Calculated properties

| Compound | Symmetry | Case | Method | Remark | Result |
|---|---|---|---|---|---|
| free-standing (111) slab of polar orthorhombic (Pca21) ZrO2 with 5 cation layers | - | polar axis c, with 1 × (3 O replaced by 2 N) on each face per 46 Å² cell | r2SCAN+rVV10 | not checked against measurements | polar displacement at the film center normalized to the bulk value (along the bulk polar direction) 59 %; mid-film cation–anion polar displacement (in-plane magnitude) 0.176 Å; polar displacement of cations relative to anions at the film center, toward the positive surface 0.055 Å |
| Li solute at the Σ5(210)[001] STGB in bcc Mo | - | one solute atom per 0.89 nm² | r²SCAN | this method missed its lab check | solute binding energy at the most stable site relative to a substitutional site in bulk Mo, negative if bound -0.56 eV |
| polar orthorhombic (Pca21) HfO2 with Lu on 6.25% of the cation sites and compensating vacancies on 1.56% of the O sites | - | (001) film at -2% biaxial strain, one quasi-random Hf30Lu2O63 cell, lowest unconstrained path found for polarization reversal in 32 formula units | HSE06 on r2SCAN+rVV10 geometries | - | computed band gap (at the transition state) 5.12 eV |
| α-cristobalite SiO2(101) surface with 4.9 single silanol groups/nm² | - | reaction O-Sn(NMe2)3* + H2O2 → O-Sn(NMe2)2(OOH)* + HNMe2 (co-reactant's ligand exchange; following O-H* + Sn(NMe2)4 → O-Sn(NMe2)3* + HNMe2; the grafted Sn is bonded to one O of the surface), 1.63 nm² cell | HSE06-D3(BJ)//r2SCAN+rVV10 | not checked against measurements | adsorption energy E_ads of the reactant (negative = exothermic) -0.87 eV; E(separated products) − E(separated reactants) -0.20 eV; reaction energy from separated reactants to separated products at the most favorable site found -0.32 eV; reaction energy from isolated reactants to adsorbed products (before desorption) -0.98 eV; E_des of the gas-phase product 0.79 eV |
| Cl* on Si-terminated MnP-type RhSi(011), axes b < a < c, pre-covered by 20.2 Rh/nm² | - | 1.58 nm² cell | RPBE//rev-vdW-DF2 | the same calculation in rev-vdW-DF2 missed its lab check on clean surfaces | adsorption energy ΔE_ads (exothermic negative) -3.27 eV; change in adsorption energy relative to the clean surface (positive = weaker binding) 0.03 eV |
| monoclinic HfO2 | P21/c | S on O's site next to Si on Hf's site, charge -1, spin 1/2, on the O site with 4 Hf at a mean 2.20 Å, about C1 symmetry, nucleus: O with 1 Si at 1.66 Å and 2 Hf at 2.10 to 2.19 Å, 1.66 Å from the atom with the most spin | r2SCAN on HSE06 geometries | this charge is never the stable one; in a test radical the isotropic part was over 25% off the all-electron value | a_iso(¹⁷O) -48.7 MHz; ¹⁷O dipolar hyperfine coupling T (A∥ = a_iso + 2T) -4.25 MHz |
| corundum (Al2O3) | - | defect pair of C replacing Al and Ca replacing Al, charge -2, atom: O with 1 C at 1.32 Å, 2 Al at 1.94 to 2.11 Å and 1 Ca at 2.14 Å, 1.3 Å from the defect | r²SCAN | - | O Bader charge q (ground state) -1.44 e; Bader charge difference Δq of O (defective minus pristine crystal) 0.23 e |
| fourth transition state in the aqueous cleavage of the Si-Si bond of SiF3-SiF3 (a cluster model of silicon) by HF2⁻ | - | 3 further explicit waters, etchant at 1 mol/L, associative path; at this point: 2 H transfers | ωB97M-V/SMD//B3LYP-D4 | - | IAO atomic charge at the Si centre 2.10 e; q_IAO(leaving Si) 1.24 e |
| tetragonal (P42/nmc) ZrO2 with Y on 6.25% of the cation sites and V on 6.25% of the cation sites | - | stress-free, one quasi-random Zr28Y2V2O64 cell | r²SCAN | not checked against measurements | pseudocubic lattice parameter, shortest axis 5.101 Å; middle pseudocubic lattice parameter 5.127 Å; longest pseudocubic axis 5.224 Å |
| a-InZnO (In:Zn = 1:3) | - | In atom (bonded to 5 O; to 6 O without the defect; 3.35 Å from the defect) at an O vacancy holding two H (charge +2; as one H on metal and a hydroxyl; the missing O was bonded to 1 In and 3 Zn; nearest metals In at 1.9 Å, Zn at 2.2 Å, Zn at 2.2 Å, Zn at 2.3 Å and In at 3.3 Å) | LAK on r2SCAN geometries | such values missed their lab check, which had only other elements; a learned potential made the glass | quadrupole coupling constant C_Q of ¹¹⁵In 116 MHz |
| heavily Zn-doped GaAlAs2 (P-4m2) with 6.25% substitution on the Ga sublattice (6.8×10²⁰ cm⁻³) | - | ordered alloy, periodic array of neutral dopants, at the undoped r2SCAN lattice, no spin-orbit coupling | LAK on r2SCAN geometries | the same calculation in HSE06 missed its lab check | computed Eg(doped) − Eg(undoped), taken between host-like band edges -0.023 eV |
| an O vacancy near the interface of amorphous HfO2 on amorphous SiO2 (model 2) | - | 5.3 Å into the amorphous SiO2 from interface 1, total charge 0, reaction: Si-Si + HF → Si-F + H-Si | RPBE | one path at one site in one model; not checked against measurements | energy change from the isolated neutral site and gaseous HF to the initial state 0.13 eV; apparent reaction barrier measured from the isolated neutral site and gaseous HF 1.33 eV; energy change from the isolated neutral site and gaseous HF to the final state -1.55 eV |
| amorphous InGaZnO4 with 6.9 OH per nm² | - | Al atom (in AlCl; bonded to Cl, and to 3 O of the surface) of the adsorbed product of the step O-H* + O-AlCl2* → (O)2AlCl* + HCl (earlier: AlCl3 monomer binds at O-H and loses Cl as HCl), coverage 0.86 per nm² | HSE06 ΔSCF on r2SCAN+rVV10 geometries | not checked against measurements; one small patch, and a learned potential made the glass; the surface is metastable, as it has a lower form; the product may have lower forms | Al 2p3/2 core-level shift with respect to Al bound to 3 Cl atoms in gaseous AlCl3 -4.30 eV |
| wurtzite GaN | - | defect pair of F replacing N and P replacing N, charge +2, Cs symmetry, atom: the defect's P, with 4 Ga as neighbours | r²SCAN | - | Einstein frequency along the stiffest axis (all other atoms fixed) 472 1/cm; second-highest vibrational wavenumber from the single-atom partial Hessian (all other atoms frozen) 413 1/cm; Einstein-oscillator wavenumber ν̃_E for one atom vibrating along its axis of smallest force constant in an otherwise rigid lattice 410 1/cm |
| conversion of adsorbed Ti(CH3)Cl3 and adsorbed SiH3 into adsorbed Ti(CH3)Cl2 and adsorbed SiH3Cl on Si/Ti-terminated Ti5Si3(0001) | - | - | rev-vdW-DF2 | this method missed its lab check; the program warned about an electronic state; a lower minimum lies just before the saddle; no saddle was found on the path | energy barrier of the proposed pathway from the isolated adsorbed reactants 1.15 eV |
| beta-Ga2O3 | C2/m | N on O's site next to interstitial Ga, charge +1, spin 1/2, on the O site with 3 Ga at a mean 1.87 Å, about Cs symmetry, nucleus: O with 3 Ga at 1.81 to 1.94 Å, 4.41 Å from the atom with the most spin, mean of 4 alike | HSE | this charge is never the stable one | smallest-magnitude principal value of the ¹⁷O hyperfine tensor -4.28 MHz; principal component of A(¹⁷O) with the second-largest magnitude -4.31 MHz; ¹⁷O A-tensor eigenvalue of largest magnitude -5.41 MHz; core spin-polarisation contribution to A_iso(¹⁷O) 0.14 MHz |
| reaction Rh(acac)(cod)* → Rh(cyclo[CCH2CH2CHCHCH2CH2CH])(acac)* + H* on Rh(211) precovered with 5.6 CH3 per nm² | - | 1.78 nm² cell, acac: acetylacetonate, cod: 1,5-cyclooctadiene | rev-vdW-DF2 | - | C-H bond length in the transition state (breaking bond) 1.45 Å; ν‡ (magnitude of the imaginary frequency, fixed slab) 727 1/cm; Bader charge on the adsorbate in the transition state (net) -0.27 e; zero-point energy contribution to the forward activation barrier -0.09 eV |
| an O vacancy near the interface of ZrO2/SiO2 on Si(001) | - | 0.4 Å into the amorphous SiO2 from interface 3, the second interface of SiO2 with ZrO2, at a site bonded to 1 Si + 2 Zr | HSE | one site in one model; a metastable level; not converged with the cell's size; this method missed its lab check | +2/+1 CTL with respect to the VBM of Si 0.74 eV; Ec − E(+2/+1), Si 0.39 eV; trap energy ET − EV for the +2/+1 transition, with respect to the a-ZrO2 valence band 4.04 eV; separation between the amorphous ZrO2 conduction-band edge and the +2/+1 trap level, EC − Et 1.03 eV; trap energy ET − EV for the +2/+1 transition, with respect to the a-SiO2 valence band 4.58 eV; separation between the amorphous SiO2 conduction-band edge and the +2/+1 trap level, EC − Et 2.89 eV |
| pristine β-Si3N4(0001) | - | C atom (bonded to 3 H and N; one of 8 alike) of intact adsorbed Hf(NMe2)4, coverage 0.67 per nm² | r2SCAN ΔSCF on r2SCAN+rVV10 geometries | not checked against measurements; the surface is metastable, as it has a lower form; partly dissociated, with a bond stretched by over 18% | C 1s core-level shift (CLS) vs. C bonded to 3 H and N in gas-phase TDMAH, averaged over 8 such atoms 0.31 eV; initial-state effect on the C 1s CLBE shift, referenced to C bonded to 3 H and N in Hf(NMe2)4 vapor, mean over 8 such atoms 1.31 eV; final-state part of the C 1s binding-energy shift vs. the mean of 8 C atoms bonded to 3 H and N in gas-phase Hf(NMe2)4 -1.00 eV |
| otherwise H-covered Si(111) | - | band of the umbrella of SiH3 bonded to Si (2 modes per cell) at the reacting site after the step Si2H6(g) → SiH3* + SiH3* (at two neighbouring top atoms (bare Si and bare Si)), 1.2 nm² cell | r2SCAN+rVV10 | the product may have lower forms | lowest harmonic frequency in the band 848 1/cm; harmonic frequency ω of the band's highest-frequency mode 870 1/cm |
| H diffusion along the coincidence-site-lattice interface between Mo(110) and Ti(0001) | - | matched at 15:14 surface cells, rotated by 0.4°, Ti strained by 1.4% and -0.6% | GGA-PBEsol | the same calculation in r2SCAN missed its lab check; an idealized interface; the defect probably lies lower away from the interface; a lower structure of the clean boundary exists | [-111] diffusion activation energy, migration plus any defect formation 0.46 eV; [1-12] diffusion activation energy, migration plus any defect formation 0.28 eV; change in diffusion activation energy from bulk to boundary (direction of lowest activation energy) 0.12 eV; activation enthalpy of s·δ·Dgb relative to volume diffusion, lowest-energy direction -0.98 eV |
| aqueous cleavage of the Hf-O bond of Hf(OH)3-OZr(OH)3 (a cluster model of doped or mixed HfO2) by acid hydrolysis with H3O⁺ | - | 3 further explicit waters, etchant at 1 mol/L, hydrolysis | PBE0-D3(BJ)/SMD//B3LYP-D4 | this method missed its lab check; includes the metal's uptake of water; the metal may hold too few waters; forms with a further bridge, which can be much lower, were left out | free energy of the pre-reaction complex with respect to the isolated reactants at 25 °C -97.2 kJ/mol; Gibbs free energy of activation for Hf–O bond cleavage at 25 °C relative to the separated reactants -39.7 kJ/mol |
| Ti2AlC | P6_3/mmc, hexagonal | In replacing Ti | PBEsol on r2SCAN geometries | not checked against measurements | defect formation energy of dissolved In, chemical potentials fixed by bulk In and bulk Ti 3.36 eV |
| amorphous In-Ga oxide (In:Ga = 2:1) | - | In atom (bonded to 7 O; to 6 O without the defect; 3.66 Å from the defect) at interstitial H (charge -1; as a hydroxyl; nearest metals Ga at 2.5 Å, In at 2.7 Å, In at 2.8 Å, In at 3.0 Å and In at 3.1 Å) | LAK on r2SCAN geometries | such values missed their lab check, which had only other elements; a learned potential made the glass; it may ionize in a larger cell; metals trap two of the electrons, and in HSE06 such forms are almost never as stable as charge +1; includes a lasting rearrangement of the glass | quadrupole coupling constant C_Q of ¹¹⁵In 155 MHz |
| gaseous GaMeBr | - | name: bromo(methyl)gallium | binary-encounter-Bethe (BEB) theory on G0W0 levels//ωB97X-D3(BJ) | not checked against measurements | total ionization cross section at an incident electron energy of 70 eV 11.0 Å²; total ionization cross section at an incident electron energy of 100 eV 10.4 Å²; total ionization cross section at an incident electron energy of 200 eV 8.15 Å²; total ionization cross section at an incident electron energy of 500 eV 4.88 Å²; total ionization cross section at an incident electron energy of 1000 eV 3.03 Å² |
| Cl-passivated Ge(111) (one Cl per top-layer Ge) | - | recoil ejection of GeCl from the surface, kick along the outward normal to the group GeCl as a whole, which has 3 Ge-Ge bonds to the surface and whose Ge lies 2.16 Å below the highest atom, 1.25 nm² cell at 0 K, one trajectory after a recoil of 5.81 eV | r2SCAN molecular dynamics | - | m(GeCl) within the atomic spheres at t = 181.24 fs 0.13 Bohr magnetons; m(GeCl) within the atomic spheres at t = 221.42 fs 0.21 Bohr magnetons; m(GeCl) within the atomic spheres at t = 261.61 fs 0.25 Bohr magnetons |
| otherwise clean (10-10)-oriented InN surface | - | reaction H2O(g) + H* → OH* + H2(g) (exchange with a surface group; the molecule's H atom bonds to the surface group's H atom, and the rest of the molecule stays on the surface) at a surface In atom, 1.61 nm² cell | r2SCAN+rVV10 | not checked against measurements | forward reaction barrier from the adsorbed state 0.86 eV; TS energy vs. separated reactants -0.06 eV; reverse barrier from the adsorbed products 0.44 eV |
| tetragonal SrTiO3 | I4/mcm | Ru on Ti's site, charge -1, spin 1/2, about C4h symmetry, nucleus: Ru with 6 O at 1.99 to 2.03 Å, part of the defect and with the most spin | DD-PBE0 on HSE06 geometries | transition-metal guests' couplings missed their lab check; some of the distortion may be the host's own; the orbital term is left out, and may be large | ¹⁰¹Ru isotropic hyperfine constant 76.0 MHz; dipolar hyperfine coupling T of ruthenium-101 (A∥ = a_iso + 2T) 34.6 MHz |
| zinc-blende GaAs | F-43m, cubic | Ir replacing Ga, net spin 1 μB at charge +1 and 2 μB at charge 0 | HISS | the spin is unsure | configuration-coordinate difference ΔQ between the q = +1 and q = 0 equilibrium geometries 2.51 amu^½ Å; maximum ionic displacement between the +1 and 0 charge states 0.11 Å |
| hydrogen transfer to the surface (Ta(CH3)3Cl2* → Ta(CH2)(CH3)2Cl2* + H*) on Al-terminated Al3Ta(110) with an initial Al adatom density of 17.2 nm⁻² | - | 1.4 nm² cell | rev-vdW-DF2 | this method missed its lab check on clean surfaces' barriers; the barrier may be too high, as the path starts above the reactants' lowest state; a lower path, on which other bonds change too, may exist | activation energy (Ea) relative to the adsorbed reactant state 1.37 eV; transition-state energy referenced to the vapour-phase reactant 0.88 eV |
| non-crystalline In–Ga–Zn oxide with [In]:[Ga]:[Zn] = 5:1:3 | - | O atom (bonded to 3 In and 1 Zn at 2.00 to 2.25 Å), defect-free, quenched sample 5 | LAK on r2SCAN geometries | such values missed their lab check; a learned potential made the glass | ¹⁷O QCC (C_Q) 4.48 MHz |
| 4H-SiC | P6_3mc, hexagonal | defect pair of vanadium replacing Si and H in an interstitial position, 4H polytype, charge -1, spin 1/2, on the hexagonal site of Si, about Cs symmetry, nucleus: Si with 4 C at 1.84 to 1.89 Å, 3.13 Å from the atom with the most spin, mean of 2 alike | r2SCAN on HSE06 geometries | the isotropic part lacks core polarization | isotropic HFCC of ²⁹Si -22.5 MHz; ²⁹Si anisotropic HFCC A_aniso (A∥ = A_iso + 2A_aniso) -1.40 MHz |